Crystal  Space group  Case  Method  Calculated direct gap Eg,dir [eV]
Ca1 Ga2 N4 Si1  #121  3 GPa  DFT (r2SCAN)  2.703